Calculated properties

- alpha-quartz GeO2 [P3221], (0001) surface, 11.3 Å film: PBE ionization energy 8.17 eV
- monoclinic AgAlSSe(010) [Cc, No. 9], film thickness 8.3 Å: PBE ionization energy 5.73 eV
- CdAs [Pbca], (001) surface, 8.0 Å film: PBEsol ionization energy 4.66 eV
- tetragonal GeSiO4(110) [I4_1md, No. 109], film thickness 4.3 Å: r²SCAN ionization energy 9.09 eV
- monoclinic SrSnS2(010) [P2_1/c, No. 14], film thickness 11.7 Å: PBEsol ionization energy 3.82 eV
- rhombohedral indium gallium zinc oxide (InGaZnO4) [R3m, No. 160], (11-20) surface plane, film thickness 6.6 Å: PBEsol ionization energy 6.38 eV
- monoclinic GaAl3PAs3(010) [Cm, No. 8], film thickness 8.0 Å: SCAN ionization energy 5.63 eV
- β-trigermanium tetranitride(0001), film thickness 6.2 Å: PBEsol ionization energy 6.26 eV
- tetragonal Mg2SnSiN4(100) [I-4, No. 82], film thickness 11.8 Å: r2SCAN+D3(BJ) ionization energy 5.37 eV
- orthorhombic Hg2GeO4 [Fddd, No. 70], two-dimensional (2D) nanosheet, 2-layer: PBE+D3(BJ) ionization energy 6.79 eV
- zinc-blende SnC [F-43m], (110) surface, 8.9 Å film, hydrogen-capped: r²SCAN ionization energy 4.66 eV
- PtPdSe2TeS, two-dimensional (2D) nanosheet: MS2 (remark: doubtful) ionization energy 5.48 eV
- w-aluminium nitride(10-10), film thickness 8.1 Å: r²SCAN ionization energy 5.79 eV [experiment: AlN (P63mc): ionisation energy 9.5 eV (air-exposed epitaxial film, unchanged after sputter and anneal, synchrotron ARUPS)]
- hexagonal titanium disulphide (TiS2) [P6_3/mmc, No. 194], two-dimensional (2D) nanosheet, 1 ML: LDA ionization energy 6.90 eV
- cubic trilithium antimonide (Li3Sb) [Fm-3m, No. 225], (110) surface plane, film thickness 4.6 Å: PBEsol ionization energy 3.53 eV [experiment: Li3Sb (α, Na3As type, P63/mmc): ionisation energy 3.9 eV (photoemissive threshold)]
- monoclinic BaSeS3(100) [P2_1/m, No. 11], film thickness 21.7 Å: PBEsol ionization energy 4.75 eV
- Mg5ZnO6 [Cmmm], (010) surface, 12.7 Å film: HSE06 ionization energy 5.47 eV
- Si5GeP6, sheet: PBEsol ionization energy 5.69 eV
- zinc-blende gallium(III) antimonide(110), film thickness 4.3 Å: HSE06 ionization energy 5.21 eV [experiment: ionisation energy 4.76 eV (single crystal, (110) face, photoelectric threshold)]
- Y2HfSiO7 [Cm], (010) surface, 13.8 Å film: PBE ionization energy 5.59 eV
- orthorhombic Ga3AsSb2(100) [Imm2, No. 44], film thickness 4.2 Å: WC ionization energy 4.88 eV
- trigonal Cd2AsI [P3m1, No. 156], two-dimensional (2D) nanosheet, 1 ML: HSE06 ionization energy 4.58 eV
- Mg4I5Br3 [Cm], sheet, 1 layer: LDA ionization energy 6.74 eV
- zinc-blende cadmium(II) selenide(110), film thickness 13.2 Å: LAK ionization energy 6.09 eV [experiment: CdSe (phase not stated): ionisation energy 6.62 eV (single crystal, (110) face, 1x1 surface)]